First-principles data

formula & symmetry & case & experiment & method & remark & result \\
\hline
(010)-oriented Ba3AlO3NHF surface & Pnma & - & - & r²SCAN+rVV10 & about 0.7 eV more on a face of like energy & semilocal IP 2.19 eV; semilocal EA -1.61 eV \\
RbNa2Al3Ti6N12 & P-3m1 & - & - & r²SCAN+rVV10 & - & magnetization M 0.00 Bohr magnetons per atom \\
(0001)-oriented MoRe2PtC2 surface & P-6m2 & - & - & DFT (r2SCAN) & - & surface energy γ 2.54 J m⁻² \\
Ta35WN18 & Cm & - & - & DFT (r2SCAN) & - & B0 303 GPa \\
ordered Mg0.75Zn0.25O & Pm-3m & - & - & hybrid DFT (HSE06) & - & calculated Eg^dir 5.29 eV; ρ 4.46 g cm⁻³; energy relative to competing phases 30 meV atom⁻¹ \\
Ir3Cu3Ga8 & Pm-3m & - & - & DFT (r2SCAN) & - & magnetization M 0.00 Bohr magnetons per atom \\
PbTe & Cmcm & - & PbTe (rock salt, Fm-3m): band gap = 0.32 eV (300 K) & HSE06+D3 & - & calculated band gap Eg 0.85 eV \\
AuGaTe2 & Pmc2_1 & - & - & hybrid DFT (HSE06) & - & calculated band gap Eg 0.00 eV \\
(10-12)-oriented Sc2WO6 surface & P321 & - & - & DFT (r2SCAN) & - & surface energy γ 1.16 J m⁻² \\
monoclinic Y2WO6 & - & - & formation enthalpy = -2929 kJ/mol & DFT (r2SCAN) & - & ΔHf -3.33 eV per atom \\
SrCa2CuZn2Si3 & Cmcm & (001) surface & - & DFT (LDA) & - & surface energy γ 1.16 J m⁻² \\
V4Re2Si4O25 & P-1 & - & - & r²SCAN+rVV10 & - & G 12 GPa; E 32 GPa \\
Co2Ga4O9 & P-3c1 & - & - & r²SCAN+U & - & V/N 9.3 A^3/atom \\
Ba2Ag2NiO2Se2 & I4/mmm & - & - & DFT (r2SCAN) & - & maximum local magnetic moment 1.55 μB; net magnetization 0.00 T \\
CeZr2C2N & P4/nmm & - & - & DFT (r2SCAN) & - & ΔHf -1.18 eV per atom \\
Dy15AsO24 & P1 & - & - & DFT (r2SCAN) & - & ΔHf -3.71 eV per atom \\
(0001)-oriented Ca4Ta2O9 surface & P-3c1 & - & - & G0W0 from r²SCAN, with the vacuum from r²SCAN & - & G₀W₀ ionization energy (IE) of the lowest-energy facet 5.23 eV; E_vac − E_CBM (G0W0, most stable face) -1.81 eV \\
TaAsS2 & P-3m1 & (0001) surface & - & DFT (r2SCAN) & - & work function Φ 5.98 eV \\
Ba2AgNb3O10 & I-4m2 & - & - & DFT (r2SCAN) & - & B0 111 GPa \\
NiAs-type PtBi & P63/mmc & (11-20) surface & - & r²SCAN+rVV10 & - & surface energy γ 0.92 J m⁻² \\
(010)-oriented NaNi2AlO6 surface & Pmm2 & non-spin-polarized & - & r²SCAN+U+rVV10 & may be polar & surface energy γ 0.49 J m⁻² \\
KZn3InSe5 & P2_12_12_1 & - & - & DFT (r2SCAN) & - & G 22 GPa; E 56 GPa \\
Ba5NiBi2 & Pbam & - & - & DFT (r2SCAN) & the magnetic order is undecided & magnetization M 0.10 Bohr magnetons per atom \\
CdZnMn2Te4 & I-42m & - & - & r²SCAN+rVV10 & - & magnetization M 0.00 Bohr magnetons per atom \\